Computed values

| Formula | Symmetry | Theory | tin 5s occupation number per atom | Sn 5s-band center vs. E$_F$ (occupied states) [eV] | tin 5p occupation number per atom | Sn 5p-band center vs. E$_F$ (occupied states) [eV] | Germanium 4s occupation number per atom | Ge 4s-band center vs. E$_F$ (occupied states) [eV] |
|---|---|---|---|---|---|---|---|---|
| ordered SrSn$_{1.5}$Ge$_{0.5}$ | Pmm2 | r²SCAN | 1.5 | -7.25 | 3.0 | -2.49 | 1.6 | -8.35 |